{"compound": "amorphous Ga2O3", "system": "O atom (bonded to 3 Ga; 2.93 Å from the defect) at interstitial H (charge +1; as a hydroxyl; nearest metals Ga at 2.3 Å, Ga at 2.6 Å, Ga at 2.7 Å, Ga at 2.8 Å and Ga at 2.9 Å)", "method": "HSE06 on r²SCAN geometries", "remark": "such values missed their lab check; a learned potential made the glass; includes a lasting rearrangement of the glass; the sign means little, as η is near 1", "quadrupole coupling C_Q of ¹⁷O [MHz]": 5.34}